Simulation summary

With transition-state theory on RPBE//r2SCAN+rVV10, we obtain for the reaction O-SiH2I* + N2O → O-SiHI(OH)* + N2 (oxidant's insertion; following O-H* + SiH2I2 → O-SiH2I* + HI; the grafted Si is bonded to one O of the surface) on OH-terminated α-cristobalite SiO₂(101) with 4.9 OH nm⁻² as single silanols (calculated in a cell of 1.63 square nanometers) (remark: not checked against measurements) a log10 of the gas-surface reaction rate per available site (s⁻¹) at a reactant partial pressure of 1 Torr and 100 °C of -22.4, a log10 of the gas-surface reaction rate per available site (s⁻¹) at a reactant partial pressure of 1 Torr and 200 °C of -17.0, a log10 of the gas-surface reaction rate per available site (s⁻¹) at a reactant partial pressure of 1 Torr and 300 °C of -13.4 and a log10 of the gas-surface reaction rate per available site (s⁻¹) at a reactant partial pressure of 1 Torr and 400 °C of -10.9.